Computed values

formula & case & functional & remark & result \\
\hline
elementary step CH2CHC(O)CHCHCCH* + O* → CHCHC(O)CHCHCCH* + OH* on Mo(110) & - & optB88-vdW//rev-vdW-DF2 & not checked against measurements & reaction energy (each species adsorbed separately) 0.55 eV \\
clean Ru(0001) surface & reaction HfCp2Cl2 → C10H9Cl2Hf* + H* (by C-H scission; HfCp2Cl2 = dichlorobis(cyclopentadienyl)hafnium), A = 1.01 nm² per cell & r²SCAN+rVV10 & not checked against measurements; other bonds change too & reaction energy (from the separated reactants to the adsorbed products, with the surface annealed) -2.55 eV \\